{"formula": "polar orthorhombic (Pca21) HfO₂ with Mg on 3.12% of the cation sites and compensating vacancies on 1.56% of the O sites", "case": "clamped to the polar phase's (111) plane at +2% biaxial strain, in its own lowest orientation, one quasi-random Hf31MgO63 cell", "xc": "r2SCAN+rVV10", "mean Bader net atomic charge on magnesium [e]": 1.77, "mean Bader net atomic charge on hafnium [e]": 2.73, "mean Bader net atomic charge on oxygen [e]": -1.37}
{"formula": "nitrogen incorporated in place of oxygen in an amorphous oxide of In, Ga and Zn in the atomic ratio 2:3:1", "case": "at an O site originally bonded to Ga at 1.85 Å, Ga at 2.02 Å, In at 2.09 Å, Fermi level at the conduction band minimum, against ½N2 and ½O2", "xc": "HISS", "remark": "a learned potential made the glass; not checked against measurements, and a related check on crystals missed; one site in one model; includes a lasting rearrangement of the glass", "formation energy in charge state -1 [eV]": 3.66}
{"formula": "clean TiN(100)", "case": "reaction BuSH → SBu* + H* (by S-H scission, with the H going to the surface's N; BuSH = butanethiol), 1.16 nm² cell", "xc": "r2SCAN+rVV10", "newly formed H-N bond length in the product [Å]": 1.05}
{"formula": "amorphous phase of InGaZnO₄ (3 K/ps quench)", "case": "O atom (bonded to 1 In, 1 Ga and 2 Zn; 2.60 Å from the defect) at an O vacancy (charge 0; the missing O was bonded to 1 In, 1 Ga and 2 Zn; nearest metals Ga at 1.5 Å, Zn at 1.5 Å, In at 2.2 Å, Zn at 2.5 Å and Zn at 3.6 Å)", "xc": "LAK on r2SCAN geometries", "remark": "such values missed their lab check; a learned potential made the glass", "¹⁷O quadrupolar coupling constant C_Q [MHz]": -2.49}
{"formula": "amorphous 10:1:1 indium-gallium-zinc oxide", "case": "O atom (bonded to 4 In; 3.34 Å from the defect) at an O vacancy holding one H (charge +1; as H on metal; the missing O was bonded to 3 In; nearest metals In at 1.9 Å, In at 2.2 Å, In at 2.8 Å, In at 3.3 Å and In at 3.6 Å)", "xc": "HSE06 on r2SCAN geometries", "remark": "such values missed their lab check; a learned potential made the glass; the sign means little, as η is near 1", "¹⁷O quadrupolar coupling constant C_Q [MHz]": 2.42}
{"formula": "beta-Ga₂O₃", "case": "hydrogen–calcium complex (Hᵢ–Ca(Ga)), charge 0, at a 6-fold site of Ga, C1 symmetry, local vibrational mode: the highest of 3, mainly a stretch of O-H", "xc": "r2SCAN", "remark": "rough, as the stretch pulls hard on its neighbours", "change in harmonic wavenumber upon deuteration at the defect's H site [cm^-1]": -790.4, "ratio of harmonic wavenumbers before and after replacing the H atom in the defect with deuterium": 1.369, "harmonic wavenumber shift Δν for ¹⁸O-for-¹⁶O substitution at one oxygen atom 1.00 Å from the defect's hydrogen [cm^-1]": -10.5}
{"formula": "AlH(N(CH3)2)2 adsorbed on Al-terminated θ-CuAl2(001)", "xc": "rev-vdW-DF2", "change in zero-point energy upon adsorption [eV]": 0.06, "Δφ on adsorption at 1.46 nm² per adsorbate [eV]": -0.51, "largest harmonic frequency of the adsorbed species [cm^-1]": 3022}
{"formula": "single oxygen atom adsorbed on a suspended MoSi₂N₄ monolayer", "xc": "r2SCAN+rVV10", "remark": "such values missed their lab check", "(1+/0) charge transition level above the VBM [eV]": -0.44, "(1+/0) charge transition level below the CBM [eV]": 2.34, "(+1/0) charge transition level relative to the vacuum level [eV]": -5.91, "(0/1-) charge transition level above the VBM [eV]": 0.48, "(0/1-) charge transition level below the CBM [eV]": 1.43, "(0/-1) charge transition level relative to the vacuum level [eV]": -5.00}
{"formula": "bare Ru(0001)", "case": "reaction Hf(OiPr)4 → C12H27HfO4* + H* (by C-H scission; Hf(OiPr)4 = tetraisopropoxohafnium), 1.57 nm² cell, gas at 10 Pa", "xc": "transition-state theory on rev-vdW-DF2//r2SCAN+rVV10", "remark": "this method missed its lab check on sticking probabilities; assumes that the H is carried off; with estimated vibrations", "log10 of the net rate per site in s⁻¹ at 150 °C, for this reaction in the absence of competing ones": 4.1, "log10 of the net rate per site in s⁻¹ at 250 °C, for this reaction in the absence of competing ones": 4.1, "log10 of the net rate per site in s⁻¹ at 350 °C, for this reaction in the absence of competing ones": 4.0, "log10 of the net rate per site in s⁻¹ at 450 °C, for this reaction in the absence of competing ones": 4.0}
{"formula": "isolated system of one neutral silicon atom and one neutral tantalum atom", "case": "lowest electronic state found, spin-unrestricted", "xc": "scalar-relativistic PBE0", "remark": "unlike r2SCAN's", "excess of α over β electrons at an interatomic distance of 1.8 Å": 1}
{"formula": "the first intermediate in the aqueous cleavage of the Si-N bond of Si(NH2)3-NHSi(NH2)3 (a cluster model of silicon nitride) by H3PO4", "case": "3 further explicit waters, etchant at 1 mol/L, associative path; at this point: adduct", "xc": "B3LYP-D4/C-PCM", "Si–N distance to the leaving group [Å]": 1.748, "length of the new Si-O bond [Å]": 1.749, "bond angle between the newly attached and departing groups [degrees]": 90}
{"formula": "amorphous 1:1:2 indium-gallium-zinc oxide", "case": "O atom (bonded to 1 In and 3 Zn at 1.94 to 2.25 Å), defect-free, quenched sample 1", "xc": "r2SCAN", "remark": "such values missed their lab check; a learned potential made the glass", "¹⁷O quadrupolar coupling constant C_Q [MHz]": 0.95, "asymmetry parameter of the nuclear quadrupole interaction": 0.83}